monoclinic HfO2 (P21/c) alloyed with Ce at 9.38% of the metal sites (0 GPa, Hf29Ce3O64 quasirandom supercell, single configuration) was studied in HSE06, where its direction-averaged clamped-strain static permittivity equals 18.3, its smallest principal component of the clamped static dielectric tensor equals 15.7, its intermediate principal static dielectric constant (strain-clamped) equals 18.6 and its largest principal static ε_r at constant strain equals 20.5.
Within ωB97X-D3(BJ), gaseous CH2OH (name: hydroxymethyl radical) is found to have a net charge on the CH2 group from Hirshfeld population analysis of 0.01 e, a net charge on the OH group from Hirshfeld population analysis of -0.01 e, a CH2 group Hirshfeld spin population of 0.80 and an OH group Hirshfeld spin population of 0.20.
Within PBEsol, Pca2₁ Hf0.5Zr0.5O2 with 6.25% Fe on cation sites, compensated by vacancies on 1.56% of O sites (stress-free, one Hf15Zr15Fe2O63 SQS, monodomain, 1 = long axis, 3 = polarization direction with fluorite as the nonpolar reference) (remark: not checked against measurements) is found to have a C44 of 74 GPa, a C55 of 71 GPa and a C66 of 110 GPa.
the first transition state in the aqueous cleavage of the Si-N bond of Si(NH2)3-N(SiH3)2 (a cluster model of silicon nitride) by acetic acid (3 further explicit waters, etchant at 1 mol/L, associative path; at this point: Si-O forms) was studied in B3LYP-D4/C-PCM, where its Si–N_LG distance (LG: leaving group) equals 1.711 Å, its magnitude of the imaginary vibrational frequency equals 64 1/cm, its length of the forming Si–O bond equals 3.036 Å and its angle of the bond being formed to the leaving-group bond equals 86 deg.
An O atom (bonded to 1 In and 2 Ga; 3.40 Å from the defect) at interstitial H (charge -1; as a hydroxyl; nearest metals Ga at 2.4 Å, Ga at 2.5 Å, In at 2.6 Å, Ga at 2.7 Å and In at 2.9 Å) in amorphous In-Ga-Zn oxide (In:Ga:Zn = 1:4:1) was studied in LAK on r2SCAN geometries (remark: such values missed their lab check; a learned potential made the glass; metals trap two of the electrons, and in HSE06 such forms are almost never as stable as charge +1; includes a lasting rearrangement of the glass), where its ¹⁷O C_Q equals 3.51 MHz.
NiI2(a) → NiI(a) + I(a) on NiSi(111)-Ni/Si was studied in harmonic transition-state theory on r2SCAN+rVV10//rev-vdW-DF2 (remark: the same calculation in rev-vdW-DF2 missed its lab check on barriers), where its log10 of the forward rate constant in s⁻¹ at 200 °C equals 11.1, its log10 of the forward rate constant in s⁻¹ at 300 °C equals 11.3, its log10 of the forward rate constant in s⁻¹ at 400 °C equals 11.5 and its log10(k_rev/s⁻¹) at 300 °C, per site at unit coverages equals 5.3.
Within HSE06 on r2SCAN+rVV10 geometries, h-BN-like AlN with 4.17% Gd substitution on the cation sublattice, layers constrained to be planar (0 GPa, Al46Gd2N48 quasirandom supercell, single configuration) (remark: not checked against measurements) is found to have an energy difference from the wurtzite phase, E − E_wurtzite of 230.6 meV per formula unit.
Within r2SCAN+rVV10, (cyclopentadienyl)tris(dimethylamido)hafnium adsorbed on a full inhibitor layer of thiophene (bound by thiophene → C4H4S*; 2.7 per nm²) on W (110), bare (1.48 nm² of surface per supercell) is found to have a shortest distance from the molecule's Hf to an inhibitor's H of 3.17 Å, a height of the precursor Hf atom above the topmost heavy atom of the undisturbed layer of 3.5 Å and a net Bader charge on the adsorbed molecule of -0.01 e.
the gas-phase reaction Ga(allyl)3 → Ga(allyl)2 + allyl was studied in ωB97M(2)//PBE0-D3(BJ) (remark: not checked against measurements), where its DH_298 (bond dissociation enthalpy) equals 248.3 kJ/mol.
the gas-phase dissociative ionization e⁻ + Me2NNH2 → CH3NNH2⁺ + CH3 + 2 e⁻ (parent molecule: 1,1-dimethylhydrazine) was studied in CCSD(T)//ωB97X-D3(BJ), where its 0 K thermochemical limit for the reaction equals 9.70 eV.
Within B2GP-PLYP-D3(BJ)//ωB97X-D3(BJ), the process e⁻ + MnO(OH)2 → MnO(OH)⁻ + OH (DEA, gas phase) (remark: not checked against measurements; the double hybrid and the other functionals disagree; spin-contaminated) is found to have a 0 K thermochemical limit for the reaction of 0.44 eV.
An O atom (bonded to 2 In and 2 Zn; 3.40 Å from the defect) at an O vacancy holding one H (charge -1; as H on metal; the missing O was bonded to 3 In and 1 Zn; nearest metals Zn at 1.9 Å, In at 2.2 Å, In at 2.6 Å, In at 3.1 Å and Zn at 3.7 Å) in amorphous In-Ga-Zn oxide (In:Ga:Zn = 1:1:2) was studied in r²SCAN (remark: not checked against measurements; a learned potential made the glass; metals trap two of the electrons, and in HSE06 such forms are almost never as stable as charge +1; includes a lasting rearrangement of the glass; without the cell's charged background, about 0.2 eV higher per unit of positive charge; with the core hole its sign may differ), where its initial-state O 1s core-level shift (CLS) from the mean O binding energy in the defect-free film equals -0.02 eV and its O 1s binding energy shift without final-state effects, relative to the same atom in the absence of the defect equals -0.01 eV.
Tetrakis(dimethylamido)hafnium adsorbed on a full inhibitor layer of butylphosphonic acid (bound by BuPO3H2 → PC4H10O3* + H*; 3.8 per nm²), less one molecule per cell, on bare C54-TiSi2(001) (1.57 nm² cell) was studied in transition-state theory on r2SCAN+rVV10 (remark: not checked against measurements; the slab has a lower form; with estimated vibrations), where its Arrhenius activation energy for molecular desorption (250 °C) equals 0.69 eV, its log10(ν_des / s⁻¹) for desorption of the intact molecule at 250 °C equals 19.1, its log10(k_des/s⁻¹) for molecular desorption at 150 °C equals 10.9 and its log10(k_des/s⁻¹) for molecular desorption at 250 °C equals 12.5.
Within HSE06, an Al atom (bonded to 4 O at 1.73 to 1.80 Å; 2.5 Å from the defect's centre; 4.2 Å into the amorphous Al2O3 from the interface at the N face (000-1) of Al0.25Ga0.75N) at an O vacancy (charge +2; 3.2 Å into the amorphous Al2O3 from the interface at the N face (000-1) of Al0.25Ga0.75N) in a stack of Al2O3 on Al0.25Ga0.75N(0001) (remark: one small model of the interface; the glass has partly ordered; includes a wider rearrangement of the stack; atoms move off their sites) is found to have an IAO partial charge on Al in the ground state of 1.35 e.
Within transition-state theory on r2SCAN+rVV10, the reaction SiMe3(NMe2) → SiMe3* + NMe2* (opening one of the surface's Si-O bonds; SiMe3(NMe2) = (dimethylamino)trimethylsilane) on dried amorphous SiO2, with strained, exposed Si and 1.4 free OH per nm² (1.45 nm² cell, gas at 10 Pa) (remark: this method missed its lab check on sticking probabilities; a lower path may exist; an unconfirmed saddle; one patch of a glass that a learned potential made; the slab has a lower form; with estimated vibrations) is found to have a lg(r_net / s⁻¹) per site, competing pathways excluded, T = 150 °C of 3.8, a lg(r_net / s⁻¹) per site, competing pathways excluded, T = 250 °C of 4.3, a lg(r_net / s⁻¹) per site, competing pathways excluded, T = 350 °C of 4.3 and a lg(r_net / s⁻¹) per site, competing pathways excluded, T = 450 °C of 4.1.
Within ωB97M-V/SMD//B3LYP-D4 with no outer waters, aqueous [MoO2(H3SiO4)2(OH)]⁻ (trigonal bipyramidal, singlet, ligand bound by 2 O, protonated at O ×6; ligand, in any protonation state: silicate) is found to have a Mo charge in Knizia's intrinsic atomic orbital scheme of 1.95 e, a ⟨q_IAO(H3SiO4)⟩ per ligand of -0.58 e, a net IAO charge on coordinated hydroxide of -0.45 e, an average net charge per oxo ligand from IAO population analysis of -0.66 e and a maximum hydrogen IAO charge of 0.429 e.
hafnium monosilicide (101) [Pnma, orthorhombic] (outer planes as cut: Hf/Hf/HfSi/Si at depths of 0.0/0.4/1.5/1.9 Å, axes: 6.9 × 3.8 × 5.2 Å) was studied in optB88-vdW//rev-vdW-DF2 (remark: not checked against measurements), where its workfunction equals 3.96 eV.
Within PBE0-D3(BJ)//ωB97X-D3(BJ), cleavage of the Co(CO)–Cl bond in gas-phase CoCl(CO) (remark: not checked against measurements) is found to have a D_0 of 4.74 eV.
Within LDA on r2SCAN+rVV10 geometries, a free-standing (100) film of 7 cation layers cut from body-centred tetragonal (P42/mnm) GaN (indexed on a 5.5 × 5.5 × 3.2 Å cell, bare) (remark: not checked against measurements) is found to have a surface formation energy (mean of both faces) of 1.32 J/m2, an energy relative to bulk wurtzite (P63mc) of 330.8 meV per cation, an energy of the crystal that it was cut from relative to the bulk wurtzite (P63mc) phase of 124.9 meV per cation and an unsigned vacuum potential jump ΔV_vac between opposite faces of 0.00 eV.
Within RPBE + Boltzmann transport with electron-phonon scattering, the Li-Pd compound LiPd [P-6m2, hexagonal] (remark: the same calculation in r2SCAN missed its lab check) is found to have a ρ_ph along the a axis at 295 K of 2.56 μΩ·cm, a c-axis phonon-limited resistivity at 295 K of 9.20 μΩ·cm, a phonon-limited ρ (295 K, from direction-averaged σ) of 3.38 μΩ·cm and a phonon-limited electron mean free path at 295 K, calculated as ρλ divided by the phonon-limited resistivity of 36.8 nm.
Within r²SCAN, Al0.75Sc0.25N (wurtzite), Lu content 12.5% of cation sites (no applied stress, one quasirandom Al30Sc12Lu6N48 supercell, single-domain homogeneous reversal by way of the h-BN-type structure) (remark: not checked against measurements) is found to have a ferroelectric switching energy barrier of 107.3 meV per formula unit, an energy difference between the reversed and initial states at fixed dopant positions of 7.6 meV per formula unit and a P_sp (half the switching charge along c) of 105.2 μC/cm².
Within r2SCAN on r2SCAN+rVV10 geometries, a polar o-phase (Pca21) HfO2 (001) film with 6 layers of metal ions and vacuum on both sides (polar axis ∥ c, HCl coverage of 1 per 26 Å² cell on each face, face signs from as-cut P) (remark: not checked against measurements; the film left that phase as it relaxed, and what it became depends on the search; rough, as the bare film leaves this phase) is found to have an integral adsorption energy per HCl, starting from the uncovered film (negative for exothermic uptake) of -1.979 eV.
Within r2SCAN + SOC + Boltzmann transport with a constant mean free path, the Pt-Al compound Pt5Al3 [Pbam, orthorhombic] (crystal structure from r2SCAN, cell edges c, a, b in order of increasing length) (remark: the same calculation in r2SCAN missed its lab check) is found to have an ordinary Hall coefficient R_0 at 295 K in a weak field parallel to a (negative for electron-like carriers) of -9.37 ×10⁻¹⁰ m³/C, a low-field ordinary Hall constant at 295 K for a field applied along the b direction (positive if hole-like) of -4.54 ×10⁻¹⁰ m³/C, a weak-field ordinary Hall constant at 295 K for a c-axis field (positive if hole-like) of -1.68 ×10⁻¹⁰ m³/C and an ordinary R_H at 295 K (low-field limit, directional average, negative if electron-like) of -5.20 ×10⁻¹⁰ m³/C.
A surface Mo atom (bonded to 10 Mo, and to Cl of the adsorbate; level with the adsorbate-free surface's top heavy atom; one of 6 alike) beside the adsorbed product of the step MoOCl4 → MoOCl3* + Cl* on bare Mo(110) (coverage 0.89 per nm²) was studied in r2SCAN ΔSCF on r2SCAN+rVV10 geometries (remark: its lab check passed, but had no case like this; the product may have lower forms), where its molybdenum 3d5/2 electron binding energy below the Fermi level after calibration against a single experimental peak equals 227.76 eV, its Mo 3d5/2 CLS relative to the substrate component equals -0.14 eV, its initial-state part of BE(Mo 3d5/2) − BE(substrate Mo 3d5/2) equals 0.00 eV and its final-state relaxation term in BE(Mo 3d5/2) − BE(substrate Mo 3d5/2) equals -0.14 eV.
Within HSE06 on r2SCAN+rVV10 geometries, polar o-ZrO2 with 6.25% of the cations replaced by Ge ((001) epitaxial film, biaxial strain of -3%, alloy modelled by one Zr30Ge2O64 SQS, spatially uniform switching by oxygen transit through the metal planes, via Pbcm) is found to have a calculated band gap (at the transition state) of 5.23 eV.
elemental gallium [Cmcm, orthorhombic] (geometry optimized at the r²SCAN level, axis convention a < c < b) was studied in LAK + Boltzmann transport with a constant mean free path (remark: the same calculation in r2SCAN missed its lab check; the lattice has imaginary phonons at 295 K in one or more functionals; the mean Hall coefficient's sign depends on the scattering that is assumed), where its ordinary Hall coefficient R_0 at 295 K in a weak field parallel to a (negative for electron-like carriers) equals 0.061 ×10⁻¹⁰ m³/C, its low-field ordinary Hall constant at 295 K for a field applied along the b direction (positive if hole-like) equals 0.217 ×10⁻¹⁰ m³/C, its weak-field ordinary Hall constant at 295 K for a c-axis field (positive if hole-like) equals -0.306 ×10⁻¹⁰ m³/C and its ordinary R_H at 295 K (low-field limit, directional average, negative if electron-like) equals -0.009 ×10⁻¹⁰ m³/C.
Within r2SCAN+rVV10, iron at an interstitial site in 2H-tungsten(IV) selenide (remark: a lower state may be missing) is found to have a number of unpaired electrons in the +1 charge state of 3, a number of unpaired electrons in the 0 charge state of 2, a number of unpaired electrons in the -1 charge state of 1, a local magnetic moment on the Fe atom in charge state +1, within its PAW sphere of 2.53 μ_B, a local magnetic moment on the Fe atom in charge state 0, within its PAW sphere of 1.96 μ_B and a local magnetic moment on the Fe atom in charge state -1, within its PAW sphere of 1.70 μ_B.
Within r2SCAN-D4//PBE0-D3(BJ), the gas-phase reaction BF(OH)2 → BF(OH) + OH (remark: not checked against measurements) is found to have a DH_298 (bond dissociation enthalpy) of 594.6 kJ/mol.
Within HSE06 (partly with r2SCAN force constants) + T-matrix and Boltzmann transport, aluminum replacing indium in zinc blende indium monophosphide (defect charge q = 0, n_def = 1 × 10^20 cm^-3, T = 300 K, RTA solution) (remark: the same calculation in r2SCAN missed its lab check) is found to have a phonon frequency at 50% thermal conductivity accumulation of 1.3 THz and a phonon mean free path (MFP) at which cumulative κ reaches 50% of the total of 580 nm.
An inhibitor layer of (dimethylamino)trimethylsilane (bound by SiMe3(NMe2) + H* → SiC3H9* + C2H7N) on amorphous InGaZnO4 with 6.9 OH/nm² (1.16 nm² supercell, coverage of 0.9 molecules/nm²) was studied in r2SCAN+rVV10 (remark: one patch of a glass that a learned potential made; the slab has a lower form), where its mean interatomic distance of the Si-O bonds to the surface equals 1.63 Å, its average total Bader charge of the largest chemisorbed fragment of a molecule equals 0.84 e and its change in the cell's dipole moment from the uninhibited surface (positive if its positive end points outward) equals -0.06 e Å.
ZrSi2-type LuGe2 was studied in TASK (remark: not checked against measurements), where its ρ₀λ product along a (constant mean free path approximation) equals 11.9 ×10⁻¹⁶ Ω m², its ρ₀λ product along b (constant mean free path approximation) equals 23.2 ×10⁻¹⁶ Ω m², its product of bulk resistivity and electron mean free path for current along c, with constant mean free path equals 9.25 ×10⁻¹⁶ Ω m² and its ρλ averaged over directions at constant λ equals 12.8 ×10⁻¹⁶ Ω m².
Within r²SCAN, interstitial C at the Σ3 (112)[1-10] symmetric tilt grain boundary in L12 Al3Sc (solute coverage 1.22 atoms/nm²) is found to have a nearest-neighbour C–Al spacing (minimum) of 1.98 Å, a nearest-neighbour C–Sc spacing (minimum) of 2.18 Å and a GB expansion along the plane normal, referenced to the clean GB of 0.02 Å.